rutile TiO2, (101) film clamped to the lattice of SnO2, space group Pc | LDA (remark: not checked against measurements) | total-energy difference (strained minus stress-free cell): 134.9 meV per formula unit | average in-plane stress (tensile positive): 12.5 GPa | basal-parameter misfit strain imposed on the film plane (+ tensile, − compressive): 3.80 % | in-plane lattice-mismatch strain via c (negative if compressive): 9.34 %
rutile TiO2, (101) film clamped to the lattice of RhO2, space group P21/c | LDA (remark: not checked against measurements) | total-energy difference (strained minus stress-free cell): 17.6 meV per formula unit | average in-plane stress (tensile positive): -5.8 GPa | basal-parameter misfit strain imposed on the film plane (+ tensile, − compressive): -2.71 % | in-plane lattice-mismatch strain via c (negative if compressive): 4.85 %
perovskite SrTiO3 with 3 Ba for Sr in 4 formula units, lowest arrangement found, (110) film at -2% biaxial strain, space group Pmm2 | PBEsol (remark: not checked against measurements; for one orientation of the dopants) | total-energy difference (strained minus stress-free cell): 45.7 meV per formula unit | average in-plane stress (tensile positive): -6.7 GPa
Sn-doped rutile TiO2 (1 Sn replacing Ti in 8 formula units), (101) film coherently strained to RuO2, space group P-1 | r2SCAN+rVV10 (remark: not checked against measurements; for one orientation of the dopants) | total-energy difference (strained minus stress-free cell): 29.3 meV per formula unit | average in-plane stress (tensile positive): -7.5 GPa | basal-parameter misfit strain imposed on the film plane (+ tensile, − compressive): -3.12 % | in-plane lattice-mismatch strain via c (negative if compressive): 4.13 %
BaSnO3 crystallized in a perovskite lattice, (111)-oriented film under 0% biaxial strain, space group R-3c | PBEsol (remark: not checked against measurements; its symmetry isn't settled) | total-energy difference (strained minus stress-free cell): 0.1 meV per formula unit | average in-plane stress (tensile positive): -0.2 GPa
anatase TiO2 supercell of 8 formula units with 2 Ti replaced by Al and 1 O vacancy, lowest arrangement found, (001) film at -2% biaxial strain, space group P-1 | PBEsol (remark: not checked against measurements; the anatase cell is partly reconstructed; functionals give different forms of the anatase cell; its symmetry isn't settled) | total-energy difference (strained minus stress-free cell): 13.5 meV per formula unit | average in-plane stress (tensile positive): -3.9 GPa
SrHfO3 crystallized in a perovskite lattice, +3% biaxial strain in the (001) film plane, Pnma symmetry | PBEsol (remark: not checked against measurements) | total-energy difference (strained minus stress-free cell): 120.8 meV per formula unit | average in-plane stress (tensile positive): 9.4 GPa
Hf-doped rutile TiO2 (1 Hf replacing Ti in 8 formula units), pseudomorphic (110) film on SnO2, P1 symmetry | PBEsol (remark: not checked against measurements; functionals give different space groups; for one orientation of the dopants) | total-energy difference (strained minus stress-free cell): 211.1 meV per formula unit | average in-plane stress (tensile positive): 13.9 GPa | basal-parameter misfit strain imposed on the film plane (+ tensile, − compressive): 2.98 % | in-plane lattice-mismatch strain via c (negative if compressive): 7.89 %
MgO (rock salt), (111) film coherently strained to VN, space group R-3m | r2SCAN+rVV10 (remark: not checked against measurements) | total-energy difference (strained minus stress-free cell): 25.0 meV per formula unit | average in-plane stress (tensile positive): -10.3 GPa | applied in-plane strain ε_∥ (biaxial, tensile > 0): -2.19 %
B1 MgO with 2 substitutional Be on the Mg sublattice per 16-formula-unit supercell, model: one quasi-random cell, film orientation: (111), biaxial strain: -2%, space group: P1 | r2SCAN+rVV10 (remark: not checked against measurements) | total-energy difference (strained minus stress-free cell): 17.5 meV per formula unit | average in-plane stress (tensile positive): -8.0 GPa
Ruddlesden-Popper Sr3Ti2O7, (001) film at -0.5% biaxial strain, space group I4/mmm | PBEsol (remark: not checked against measurements) | total-energy difference (strained minus stress-free cell): 7.5 meV per formula unit | average in-plane stress (tensile positive): -1.6 GPa
CaHfO3 crystallized in a perovskite lattice, (001)-oriented film under 0% biaxial strain, space group P21/m | LDA (remark: not checked against measurements; functionals give different space groups) | total-energy difference (strained minus stress-free cell): 0.2 meV per formula unit | average in-plane stress (tensile positive): 0.1 GPa
Ruddlesden-Popper Ba2ZrO4, (001) film at 0% biaxial strain, space group P42/ncm | LDA (remark: not checked against measurements; functionals give different space groups) | total-energy difference (strained minus stress-free cell): 0.0 meV per formula unit | average in-plane stress (tensile positive): 0.0 GPa
Al-doped rutile TiO2 with 1 Al replacing Ti and 1 interstitial H per 8 formula units, most stable candidate in the search, +2% biaxially strained (110) layer with P1 symmetry | PBEsol (remark: not checked against measurements) | total-energy difference (strained minus stress-free cell): 30.1 meV per formula unit | average in-plane stress (tensile positive): 7.2 GPa
rutile TiO2 with 2 Sc_Ti and 1 V_O per 8-f.u. cell, (101) film strained to lattice-match RuO2, minimum-energy configuration among those sampled, P1 space group | PBEsol (remark: not checked against measurements) | total-energy difference (strained minus stress-free cell): 52.9 meV per formula unit | average in-plane stress (tensile positive): -9.0 GPa | basal-parameter misfit strain imposed on the film plane (+ tensile, − compressive): -3.88 % | in-plane lattice-mismatch strain via c (negative if compressive): 1.66 %
Al-doped rutile TiO2 with 1 Al replacing Ti and 1 interstitial H per 8 formula units, (101) film strained to lattice-match MoO2, minimum-energy configuration among those sampled, P1 space group | LDA (remark: not checked against measurements; for one orientation of the dopants) | total-energy difference (strained minus stress-free cell): 108.6 meV per formula unit | average in-plane stress (tensile positive): 11.3 GPa | basal-parameter misfit strain imposed on the film plane (+ tensile, − compressive): 6.06 % | in-plane lattice-mismatch strain via c (negative if compressive): -5.34 %
rutile TiO2 with 1 Hf for Ti in 8 formula units, (101) film clamped to the lattice of IrO2, space group P-1 | r2SCAN+rVV10 (remark: not checked against measurements; for one orientation of the dopants) | total-energy difference (strained minus stress-free cell): 24.0 meV per formula unit | average in-plane stress (tensile positive): -6.4 GPa | basal-parameter misfit strain imposed on the film plane (+ tensile, − compressive): -3.18 % | in-plane lattice-mismatch strain via c (negative if compressive): 5.83 %
perovskite SrTiO3:Ba (1 Ba_Sr per 4 f.u.), (001) film, +2% epitaxial strain, Pm phase | PBEsol (remark: not checked against measurements; functionals give different space groups; for one orientation of the dopants) | total-energy difference (strained minus stress-free cell): 27.8 meV per formula unit | average in-plane stress (tensile positive): 3.7 GPa
Ruddlesden-Popper-type Sr2TiO4, (001) film coherently strained to LaNiO3, space group I4/mmm | LDA (remark: not checked against measurements) | total-energy difference (strained minus stress-free cell): 72.6 meV per formula unit | average in-plane stress (tensile positive): -6.8 GPa | applied in-plane strain ε_∥ (biaxial, tensile > 0): -1.97 %
SrTiO3 crystallized in a perovskite lattice, pseudomorphic (111) film on SrMoO3, P1 symmetry | LDA (remark: not checked against measurements; functionals give different space groups) | total-energy difference (strained minus stress-free cell): 34.5 meV per formula unit | average in-plane stress (tensile positive): 5.7 GPa | applied in-plane strain ε_∥ (biaxial, tensile > 0): 1.70 %
NaTaO3 crystallized in a perovskite lattice, (001) film coherently strained by +3% in plane, Cc space group | PBEsol (remark: not checked against measurements) | total-energy difference (strained minus stress-free cell): 86.1 meV per formula unit | average in-plane stress (tensile positive): 6.8 GPa
perovskite SrTiO3:Zr (1 Zr_Ti per 4 f.u.), P1 phase, (001) film, biaxial strain of 0% | PBEsol (remark: not checked against measurements; for one orientation of the dopants) | total-energy difference (strained minus stress-free cell): 1.8 meV per formula unit | average in-plane stress (tensile positive): 0.9 GPa
rutile TiO2 with 1 Hf for Ti in 8 formula units, (001) film at -2% biaxial strain, space group C2/m | r2SCAN+rVV10 (remark: not checked against measurements) | total-energy difference (strained minus stress-free cell): 30.4 meV per formula unit | average in-plane stress (tensile positive): -8.0 GPa
Al/Ta co-substituted rutile TiO2 (1 Al and 1 Ta per 8 f.u., each replacing one Ti), most stable candidate in the search, +2% biaxially strained (110) layer with P1 symmetry | r2SCAN+rVV10 (remark: not checked against measurements; for one orientation of the dopants) | total-energy difference (strained minus stress-free cell): 41.4 meV per formula unit | average in-plane stress (tensile positive): 9.5 GPa